PBEsol run on CdHgSe2 in P4/mmm, No. 123 (remark: doubtful) finished: energy of mixing from CdSe and HgSe in the Fm-3m structure = 2.594 meV/atom